Calculated properties

Task: estimate the r2SCAN meta-GGA result for V (No. 229) (stretched along [100], otherwise unconstrained).
Answer: distance between the V-V neighbours that the load stretches most (at 0% tensile strain) 2.982 Å, distance between the V-V neighbours that the load stretches most (at 1% tensile strain) 3.012 Å, distance between the V-V neighbours that the load stretches most (at 2.5% tensile strain) 3.057 Å and distance between the V-V neighbours that the load stretches most (at 5% tensile strain) 3.132 Å

Q: What does rev-vdW-DF2 give for the surface reaction CH₂OH_ads → CH₂_ads + OH_ads over Rh(100)?
A: The C-O distance in the transition state (breaking bond) is 1.95 Å, the magnitude of the transition state's imaginary frequency (rigid slab) is 370 cm-1, the net Bader charge on the adsorbate in the transition state is -0.42 e and the zero-point correction to the forward barrier is -0.14 eV.

Q: What does r2SCAN+rVV10 give for the band of the bend of NH bonded to two Si (the lower in wavenumber of 2 such; one mode per cell) at the reacting site after the step N-H* + N-Hf(NH2)3* → (N)2Hf(NH2)2* + NH3 (earlier: HfCl4 binds at N-H and loses Cl as HCl, then NH3 replaces the grafted group's Cl with NH2, releasing HCl (three times)) on (0001) face of beta-Si₃N₄ carrying 6.0 NH₂ sites and 6.0 NH sites per nm² (slab model with a cell area of 1.5 nm²) (remark: not checked against measurements; the product may have lower forms; less sure, as it couples to atoms that were held)?
A: The infrared intensity (per cell, field normal to the surface) is 4.5 km/mol.

Task: estimate the RPBE on r2SCAN geometries result for Y substituting for Mo in amorphous MoN (site average) (remark: not checked against measurements; a learned potential made the glass; the glass settled further at some sites; only 2 sites gave a value; sites were chosen for an easy hop of the host's atom).
Answer: binding energy to a neighbouring Mo vacancy (positive if they attract) 1.40 eV and activation energy of the vacancy hop relative to Mo's own (barrier difference less binding) -2.27 eV